First-principles data

Crystal	Symmetry	Functional	ΔH_f [eV per atom]
YScSb	P4/nmm	MACE-MPA-0 (machine-learned potential)	-0.9